Computed values

| Crystal | Space group | Theory | Result |
|---|---|---|---|
| NbNi8 | I4/mmm | r2SCAN+rVV10 | largest local moment 0.44 Bohr magnetons; μ_0M_s 0.29 T; absolute spin polarisation at the Fermi level 68 %; min(E$_{non}$-FM) − E$_{FM}$ 11 meV per magnetic atom |
| Nb3Au2 | I4/mmm | r2SCAN with the coupling to phonons | electronic specific heat coefficient γ calculated with r2SCAN 11.69 mJ/(mol K²) |